Computed values

According to PBEsol, InB2P3 [I-4m2] (remark: without LO-TO splitting) has a maximum zone-center phonon frequency (no LO-TO splitting) of 689 cm-1. According to PBEsol, 1T-PtTe2 has an elastic modulus C13 of 41.29 GPa, an elastic modulus C33 of 67.29 GPa, an elastic modulus C44 of 39.25 GPa, a VRH Poisson's ratio of 0.256, a longitudinal sound velocity vl (polycrystalline) of 3.417 km s⁻¹ and a shear sound speed (polycrystalline) of 1.958 km s⁻¹. According to PBEsol, TiMoCu2 [P-6m2] (on the lattice of TiTaCu2) (remark: doubtful) has a mean Fermi speed of 2.592 10⁵ m/s. At the PET-OMat-S (machine-learned potential) level, NbTa2C3 [I4/mmm, No. 139] shows a frequency of the lowest Γ-point optical mode (negative values denote imaginary frequencies) of 127.3 cm-1.